Task: estimate the r²SCAN+rVV10 result for Hf₀.₅Zr₀.₅O₂ + 6.25 at.% La (cation basis), orthorhombic Pbca, antipolar, with 1.56% of O sites empty to balance the dopant charge (in-plane lattice fixed to the polar phase's (001) plane at +3% biaxial strain, most stable orientation of this phase, one Hf₁₅Zr₁₅La₂O₆₃ special quasirandom structure).
Answer: effective coordination number of lanthanum 6.4, average length of bonds to La 2.410 Å, effective coordination number of hafnium 6.7, average length of bonds to Hf 2.153 Å, effective coordination number of zirconium 6.6 and average length of bonds to Zr 2.164 Å